Simulation summary

formula & symmetry & case & method & remark & result \\
\hline
WCu2S4 & - & substitutional As on the S site (AsS) in a sheet, 12.5% As & PBEsol & doubtful & electron affinity 5.38 eV \\
Ge3N4 & P31c & neutral vacancy on the Ge sublattice (VGe) (site 2 of 2), 28-atom cell, N-rich & rSCAN & doubtful: it includes the strain energy of another functional's geometry & defect formation energy 8.88 eV \\
Pb3Ga & P63/mmc & neutral vacancy on the Ga sublattice (VGa), 24-atom cell & LAK & - & density of states within about 0.4 eV of the Fermi level 0.523 states/eV per atom \\
EuGe2-type CaSi2 & - & (11-20) slab, 7.7 Å film & PBEsol & - & surface energy 0.89 J/m² \\
ordered Sn0.5Ge0.5Se0.5Te0.5 & R3m & - & LDA & - & volume 26.0 Å³ per atom \\
ordered Hf0.5Zr0.5S2 & P21/c & (010) slab, 6.3 Å film & PBEsol & - & surface energy 0.49 J/m² \\
Sb3O7F & Cmmm & - & SevenNet-0 (machine-learned potential) & - & energy of formation -1.37 eV per atom \\
vulcanite CuTe & Pmmn & - & rVV10 & - & density of states within about 0.4 eV of the Fermi level 0.442 states/eV per atom \\
RuNb3N4 & P3m1 & under -0.75% of biaxial strain in the (0001) plane & PBEsol & - & density of states within about 0.4 eV of the Fermi level 0.478 states/eV per atom \\
NbTiO4 & Cmmm & (100) slab, 6.6 Å film & LDA & - & work function 5.22 eV \\
Sc2TaNbO8 & C2 & - & PBE & - & calculated band gap 3.34 eV \\
Mo2W3Ta & Cm & - & r²SCAN & - & lattice constant a 9.541 Å; lattice constant b 4.513 Å; lattice constant c 5.507 Å; β of the conventional cell 125.1 ° \\
Bi2Sb2S3Te3 & - & sheet & HSE03 & - & calculated widest gap near the Fermi level 1.241 eV; calculated gap between filled and empty levels 1.241 eV \\
Pb5S2Se2Te & R-3m & (11-20) surface, 8.6 Å film & PBEsol & - & calculated smallest direct gap 1.121 eV \\
ordered Al0.5Ga0.5P0.25Sb0.75 & Amm2 & neutral Li interstitial defect (Li(i)), 32-atom cell, from the pure elements & PET-OMat-S+D3(BJ) (machine-learned potential) & - & defect formation energy -0.58 eV \\
HgMg2S2Se & P3m1 & neutral vacancy on the Mg sublattice (VMg) (next to 3 S and 1 Se), 24-atom cell & PBEsol & doubtful & net spin moment of the cell 0.222 μB; largest spin moment on one atom 0.093 μB \\
BaN2 & C2/c & substitutional Zr on the Ba site (ZrBa), 12.5% Zr & PBEsol & - & density of states within about 0.4 eV of the Fermi level 0.508 states/eV per atom \\
BiSb3Se4Te2 & - & neutral vacancy on the Se sublattice (VSe) (site 3 of 4) in a sheet, 20-atom cell, from the pure elements & PBEsol & - & defect formation energy 1.31 eV \\
Co2Mg & P63/mmc & - & EAM (force field) & - & volume 14.6 Å³ per atom \\
NiRu2 & P-3m1 & - & PBEsol & - & density of states within about 0.2 eV of the Fermi level 1.386 states/eV per atom; mean Fermi velocity 3.659 10⁵ m/s \\
Sc5YN6 & P2/m & neutral vacancy on the N sublattice (VN) (site 1 of 4), 24-atom cell & r²SCAN & - & mean outward shift of the defect site's first shell of neighbours 0.072 Å; largest shift of a host atom 0.086 Å \\
ZrS2 & - & neutral vacancy on the Zr sublattice (VZr) in a sheet, 36-atom cell & r²SCAN & - & electron affinity 5.19 eV \\
CuCoAs4 & P-1 & - & PBE & - & lattice constant a 3.605 Å; lattice constant b 5.168 Å; lattice constant c 6.059 Å; density 6.584 g/cm³; mean distance to the nearest neighbour 2.355 Å; shortest distance between two atoms 2.333 Å \\
ordered Rb0.5Li0.5TaO3 & Pmm2 & substitutional F on the O site (FO) (next to 2 Ta), 16.7% F & r²SCAN & - & calculated widest gap near the Fermi level 2.518 eV; calculated gap between filled and empty levels 0.000 eV \\